Within r²SCAN+rVV10, the Cs₃TaTe₄ (111) surface (space group Pnma) is found to have a surface energy γ of 0.23 J m-2.

Within r²SCAN+rVV10, GaCdHg$_2$CuTe$_5$ (space group C222$_1$, #20) is found to have a magnetic moment of 0.00 μ_B/atom.

Within PBEsol, with HSE06's band energies, TaGaZn$_2$N$_4$ (space group I-4, #82) (carriers: electrons) is found to have a percentage of n-type resistivity due to acoustic-phonon scattering, rounded to the nearest 5% of 5 % and an electron density-of-states effective mass (HSE06) of 0.61 m₀.

TiZr$_6$Ba$_7$O$_{21}$ (space group R-3, #148) was studied in r²SCAN, where its magnetic moment equals 0.00 μ_B/atom.

Within r²SCAN, Ru$_7$LiN$_2$ (space group R3m, #160) is found to have a TDDFT reflectance at 58.4 nm of 27.5 %, a TDDFT reflectance at 30.4 nm of 1.11 %, a TDDFT absorption depth at 58.4 nm of 4.2 nm and a TDDFT absorption depth at 30.4 nm of 18.4 nm.

TlRb$_3$O$_3$ (space group C2/m, #12) was studied in r²SCAN, where its enthalpy of formation equals -1.20 eV atom⁻¹.

Experiment gives CrO2 (P42/mnm) a formation enthalpy of -598 kJ/mol (298 K). CrO$_2$ (space group Pbcn, #60) was studied in r²SCAN+rVV10, where its enthalpy of formation equals -2.21 eV atom⁻¹.

Within PBEsol, with HSE06's band energies, SiP (space group P-3m1, #164) (carriers: holes) is found to have a ρ$_{acoustic}$/ρ$_{total}$ for holes, to the nearest 5% of 60 % and a hole density-of-states effective mass (HSE06 bands) of 1.55 m₀.

Within Boltzmann equation in r²SCAN+rVV10, Al$_2$GeSe (space group P-4m2, #115) (temperature: 300, grain: 20) is found to have a lattice thermal conductivity (κ$_{xx}$ + κ$_{yy}$ + κ$_{zz}$)/3 at room temperature (r2SCAN, BTE) of 24.44 W m-1 K-1, a lattice thermal conductivity along the least conductive direction at room temperature (BTE, r2SCAN) of 23.09 W m-1 K-1, a lattice thermal conductivity anisotropy ratio κ$_{max}$/κ$_{min}$ at room temperature (BTE, r2SCAN) of 1.09, an average relative linewidth ⟨Γ/ω⟩ at room temperature from the r2SCAN phonon Boltzmann equation of 0.90 %, an off-diagonal share of the lattice thermal conductivity at room temperature from r2SCAN Boltzmann transport of 0.21 % and a direction-averaged lattice thermal conductivity κ$_L$ for 20 nm grains at room temperature from dispersion-corrected r2SCAN of 5.19 W m-1 K-1.

Li$_2$Na$_2$B$_2$O$_5$ (space group Cmcm, #63) was studied in HSE06, where its computed minimum direct band gap equals 6.26 eV.

Within a switching path (energies and Berry phases in r²SCAN+U), MoO$_3$ (space group R3c, #161) is found to have an intrinsic ferroelectric switching field E$_{sw}$ of 17.0 MV/cm.

Within r²SCAN, the (10-13) surface of CaGeSeO6 (space group P-6c2) is found to have a surface energy γ of 0.98 J m-2.

Within r²SCAN, Na$_3$PO$_4$ (space group I-42m, #121) is found to have a hydrostatic piezoelectric coefficient d$_h$ of 0.0 pC/N, a largest shear piezoelectric strain constant of 25.0 pC/N and a largest squared coupling factor of the thickness-shear mode of 17.8 %.

Within r²SCAN, LaMg2NbN4 (space group P3121) (temperature: 300) is found to have a highest directional κ$_L$ at room temperature (r2SCAN) of 2.94 W m-1 K-1, a r2SCAN-BTE orientationally averaged lattice thermal conductivity at room temperature in the isotopically pure limit of 2.62 W m-1 K-1, a Γ$_{4ph}$/Γ$_{total}$ of heat-carrying phonons at room temperature (r2SCAN, BTE) of 9.4 %, a MFP below which phonons contribute 50% of κ$_{lat}$ at room temperature (r²SCAN, BTE) of 37.6 nm, a κ$_{lat}$ along the a axis at room temperature from the phonon Boltzmann equation in r2SCAN of 2.45 W m-1 K-1 and a κ$_{lat}$,b (300 K, BTE, r2SCAN) of 2.45 W m-1 K-1.

Measurements on B2O3 (phase not stated) find a mean surface energy of 0.096 J/m² (solid). Within r²SCAN, the (110) surface plane of B$_2$O$_3$ (space group Pbcn, #60) is found to have a surface energy γ of 0.59 J m-2.

Within r²SCAN+rVV10, Sn$_6$Hg (space group Cmcm, #63) is found to have a magnetic moment of 0.00 μ_B/atom.

Within r²SCAN+rVV10, Li2MgSe2 (space group R3m) is found to have a compression modulus of 40 GPa.

Within r²SCAN, Zn$_3$Li (space group Pnma, #62) is found to have a density ρ of 6.03 g cm⁻³, an E$_{hull}$ (compound itself excluded from the hull) of 55 meV per atom, a cohesive energy (E$_{coh}$) of 1.61 eV atom⁻¹ and a DOS at the Fermi level of 0.23 per eV per atom.

Within HSE06+D3, (NO)(PF6) (space group P1) is found to have a volume per atom of 12.4 A^3/atom.

Within HSE06, MgZn2N2 (space group I-4m2) is found to have a magnetic moment of 0.00 μ_B/atom.

SF$_7$B (space group P-4, #81) was studied in HSE06+D3, where its computed minimum direct band gap equals 7.78 eV, its density ρ equals 2.07 g cm⁻³ and its E$_{hull}$ (compound itself excluded from the hull) equals 10 meV per atom.

Within r²SCAN with independent particles and HSE06's gap, Ca$_2$InO$_4$H$_3$ (space group R3m, #160) (gap: HSE06, wavelength: 589, thickness: 500) is found to have a variation of the optical absorption onset with polarisation of 1.86 eV, an abs. coeff. (589 nm) of 17.82 per μm, a theoretical maximum solar cell efficiency for a film 500 nm thick of 14.2 % and an ε$_∞$ (IPA) of 4.70.

Within r²SCAN, La$_3$PS$_2$ (space group Immm, #71) is found to have a compression modulus of 81 GPa.

Pa$_4$Cu$_2$O$_{11}$ (space group C2/c, #15) was studied in r²SCAN+U, where its volume per atom equals 16.0 A^3/atom.